- clean Mo(110), reaction MoOF4 → MoOF3* + F* at a full inhibitor layer of aniline (bound by aniline → C6H6N* + ½ H2; 2.6 per nm²), in-plane cell area 1.54 nm², pressure of the gas 10 Pa: transition-state theory on r2SCAN+rVV10 (remark: not checked against measurements; each molecule is taken to wait as the bound ion; the adsorbed precursor is ionized, so this holds only at about one per cell; the inhibitors move aside, over an unknown barrier; the product can fall back, so it assumes a further step that takes 1 s; the top may be a constrained point on the way into the layer; with estimated vibrations) log10 of the net rate per site in s⁻¹ at 250 °C, for this reaction in the absence of competing ones -2.8, log10 of the net rate per site in s⁻¹ at 400 °C, for this reaction in the absence of competing ones -2.5, log10 of the net rate per site in s⁻¹ at 550 °C, for this reaction in the absence of competing ones -3.7
- reactant complex (RC) for the insertion reaction BBr<sub>3</sub> + SiH<sub>2</sub> → BBr<sub>2</sub>SiH<sub>2</sub>Br in the gas phase, multiplicity = 1: ωB97X-D3(BJ) B-Br bond length (bond that breaks during the reaction) 2.09 angstrom, MBO(B–Br) for the bond broken during the reaction 0.82, r_B–Si (bond formed during the reaction) 2.50 angstrom, Mayer bond order of the B–Si bond formed in the reaction 0.22, r_Si–Br (bond formed during the reaction) 2.41 angstrom, Mayer bond order of the Si–Br bond formed in the reaction 0.74
- low quartz (SiO<sub>2</sub>), interstitial Fe, N↑ − N↓ equivalent to 4 μB at q = +2 and 3 μB at q = +1: HSE (remark: the carrier changes its orbital on the way; a real capture probably passes through an excited state; one vibration describes it poorly; from an extrapolated curve; such barriers missed their lab check, and real ones can be far lower) ΔE<sub>b</sub> for hole capture, q = +1 (classical, from potential energy curves along the configuration coordinate) 1.78 eV
- bare W(110) versus amorphous Si3N4 with 4.3 NH2 and 4.3 NH per nm², initial uptake of tetrakis(ethylmethylamido)hafnium after the inhibitor butanal (100 Pa; a full layer wherever it stays), precursor at 10 Pa: transition-state theory on optB88-vdW//r2SCAN+rVV10 (no better than guessing on published processes) (remark: r2SCAN+rVV10 missed its lab check on sticking probabilities; first steps on ideal surfaces, not a film's selectivity; one patch of a glass that a learned potential made; the slab has a lower form; this approach missed its lab check on selectivity; uptake on W(110) may be too high) log10 of the ratio of the uptake rate on W(110) to that on Si<sub>3</sub>N<sub>4</sub> at 150 °C -24.1, log10 of the ratio of the uptake rate on W(110) to that on Si<sub>3</sub>N<sub>4</sub> at 250 °C -21.4, log10 of the ratio of the uptake rate on W(110) to that on Si<sub>3</sub>N<sub>4</sub> at 350 °C -18.5
- hfac* + HCOOH* → Hhfac* + HCOO* on Rh(111), Hhfac: hexafluoroacetylacetone (enol), hfac: hexafluoroacetylacetonate: harmonic transition-state theory on rev-vdW-DF2 (remark: this method missed its lab check on barriers; a lower minimum lies just before the saddle) lg(k<sub>f</sub>/s⁻¹) at 200 °C, site-normalised, unit coverages 13.0, lg(k<sub>f</sub>/s⁻¹) at 300 °C, site-normalised, unit coverages 13.0, lg(k<sub>f</sub>/s⁻¹) at 400 °C, site-normalised, unit coverages 12.9
- TiN(111) surface with a full O monolayer at bulk-continuation N sites, one in three O present as O-H, reaction O-H* + butanal → O-(butanal·H)*, surface cell area 0.93 nm²: r2SCAN+rVV10 H–O separation at the saddle point for the bond that forms 1.11 angstrom, C–O separation at the saddle point for the bond that forms 2.05 angstrom, O–H separation at the saddle point for the bond that breaks 1.34 angstrom, lower bound for the imaginary normal-mode frequency of the first-order saddle point 393 cm^-1, ΔE<sub>ZPE</sub> of the transition state with respect to the isolated reactants 0.01 eV
- surface decomposition of HN(CH<sub>3</sub>)<sub>2</sub>* to N(CH<sub>3</sub>)<sub>2</sub>* + H* on the Si termination of Mo<sub>5</sub>Si<sub>3</sub>(110): harmonic transition-state theory on RPBE//rev-vdW-DF2 log10 k<sub>fwd</sub> (s⁻¹) at 200 °C 7.3, log10 k<sub>fwd</sub> (s⁻¹) at 300 °C 8.4, log10 k<sub>fwd</sub> (s⁻¹) at 400 °C 9.2, base-10 logarithm of the per-site reverse rate constant in s⁻¹ at 300 °C and unit coverages 2.5, log10 of the reactive sticking coefficient at 300 °C -7.8
- gaseous ZrMeCl3, name: trichloro(methyl)zirconium: binary-encounter-Bethe (BEB) theory on Hartree-Fock orbitals with an ωB97M-V threshold (remark: not checked against measurements; Hartree-Fock's electronic state may differ from DFT's) total ionisation cross section σ<sub>ion</sub> for 100 eV electrons 15.0 Å², total ionisation cross section σ<sub>ion</sub> for 200 eV electrons 11.8 Å², total ionisation cross section σ<sub>ion</sub> for 500 eV electrons 6.84 Å², total ionisation cross section σ<sub>ion</sub> for 1000 eV electrons 4.12 Å²
- dissociative (e,2e) reaction of gas-phase BF<sub>2</sub>(NH<sub>3</sub>) leading to neutral BF(NH<sub>3</sub>) and the F⁺ ion: ωB97M-V//ωB97X-D3(BJ) (remark: not checked against measurements; a ligand is only loosely held, with no true bond) 0 K thermochemical limit for the reaction 22.85 eV
- a-Al<sub>2</sub>O<sub>3</sub>/a-In<sub>3</sub>GaZn<sub>2</sub>O<sub>8</sub> stack, Al atom (bonded to 5 O at 1.82 to 2.06 Å; 2.3 Å from the defect's centre; 5.5 Å into the amorphous Al2O3 from the interface) at an O vacancy (charge +2; 4.2 Å into the amorphous Al2O3 from the interface) in a stack: PBEsol ΔSCF on HSE06 geometries (remark: atoms' shifts narrowly missed their lab check; one small model of the interface; includes a wider rearrangement of the stack; the frozen core made Al's shifts 12% off in test molecules) defect-induced shift in the Al 2p binding energy of the same atom 0.70 eV, Al 2p core-level shift in the initial-state approximation, with respect to the same atom in the absence of the defect 0.60 eV, final-state term of ΔE<sub>B</sub>(Al 2p) relative to the same atom in the defect-free model 0.10 eV
- gas-phase ligand exchange Ti(CH3CH(CH3)O)4 + AlH3 → TiH(CH3CH(CH3)O)3 + AlH2(CH3CH(CH3)O): collision-limit rate theory on ωB97M-V//ωB97X-D3(BJ) (remark: not checked against measurements; no saddle was found, and the real rate may be far lower; the pair may be trapped as a complex) upper limit to log₁₀ k at 100 °C (high-pressure limit, k in cm³ molecule⁻¹ s⁻¹) -9.4, upper limit to log₁₀ k at 200 °C (high-pressure limit, k in cm³ molecule⁻¹ s⁻¹) -9.3, upper limit to log₁₀ k at 300 °C (high-pressure limit, k in cm³ molecule⁻¹ s⁻¹) -9.3, upper limit to log₁₀ k at 400 °C (high-pressure limit, k in cm³ molecule⁻¹ s⁻¹) -9.3
- alpha-Al2O3 (R-3c), interstitial N, charge -1, atom: O with 1 N at 1.50 Å and 2 Al at 1.81 to 1.88 Å, 1.5 Å from the defect: PBEsol ΔSCF on r2SCAN geometries (remark: such values missed their lab check) O 1s core-level shift (CLS) referenced to the ideal bulk crystal -0.67 eV